First-principles data

barium titanium niobium sulfide (Ba2TiNbS6) [P-3m1, no. 164], -2.4% uniaxial strain along [1-100], other dimensions held by PBE → calculated electronic band gap 0.00 eV